Compound; Space group; Case; Method; Remark; Ionization potential [eV]; observed
4H-silicon carbide; No. 186; (101̄0) surface plane, hydrogen-terminated film, 8.0 Å thick; HSE; -; 5.65; -
rocksalt barium oxide; -; (1 1 0) surface plane, slab thickness = 7.9 Å; PBE+D4; -; 2.72; BaO (Fm-3m): ionisation energy = 5 eV (photoemission threshold)
Sn₂CGe; No. 31; (1 0 0) surface plane, slab thickness = 3.9 Å; r²SCAN; -; 4.80; -
ordered GaTe₀.₅S₀.₅; -; atomically thin sheet; HSE; doubtful; 5.64; -
CdSbS₂Cl; No. 62; (0 0 1) surface plane, slab thickness = 12.8 Å; HSE; -; 5.98; -
Al₂InGa₃Sb₆; No. 8; (0 1 0) surface plane, slab thickness = 19.7 Å; DFT-LDA; -; 4.77; -
BiSbSe2Te; -; neutral Bi-on-Sb antisite in a sheet, 20-atom cell; PBE0@PBE; -; 6.14; -
ordered MgS₀.₆Se₀.₄; No. 160; (112̄0) surface plane, slab thickness = 8.2 Å; GGA-PBEsol; -; 6.32; -
YAlInN₃; No. 156; (112̄0) surface plane, slab thickness = 9.7 Å; GGA-PBE; -; 3.52; -
Al₂GaAs₃; No. 156; (112̄0) surface plane, slab thickness = 4.0 Å; GGA-PBE; -; 5.55; -
BeGePAs; No. 160; (112̄0) surface plane, slab thickness = 7.6 Å; DFT-LDA; -; 5.32; -
ordered Sn₀.₂₅Ge₀.₇₅Te; No. 8; (0 1 0) surface plane, slab thickness = 4.2 Å; GGA-PBEsol; -; 4.40; -
Janus SnSSe; -; atomically thin sheet, number of layers: 5; HSE06@PBE; doubtful; 6.84; -
In₆Se₅S; No. 8; atomically thin sheet, 1 layer thick; LAK; doubtful; 6.37; -
Cu2WS2Se2; P2; sheet, 1 layer; PBE+D3(BJ); -; 5.39; -
ilmenite CdSnO3; R-3; (11-20) surface, 5.5 Å film; GGA-PBEsol; -; 6.73; -